DFT results

1. AlSb (F-43m), C on Sb's site, charge -1: r2SCAN + T-matrix (remark: not checked against measurements; the defect's scattering is probably a little low; a weak resonance can come from the cell's size) frequency of resonant phonon scattering 3.2 THz
2. diamond (C), point defect Pd_{C}, charge state +1, 1 unpaired electron: r2SCAN + T-matrix (remark: not checked against measurements; leaves out scattering by the defect's spin or reorientation; rough, as its spin state depends on the k-points) frequency of resonant phonon scattering 4.5 THz
3. β-Si₃N₄, point defect Ca_{Si}, charge state -2: r2SCAN + T-matrix (remark: not checked against measurements; the defect's scattering is probably a little low; a weak resonance can come from the cell's size; this method makes the pure crystal's conductivity far too high) frequency of resonant phonon scattering 2.7 THz
4. Si, point defect N_{Si}, charge state +1: PBEsol (partly with r2SCAN force constants) + T-matrix (remark: not checked against measurements) frequency of resonant phonon scattering 6.4 THz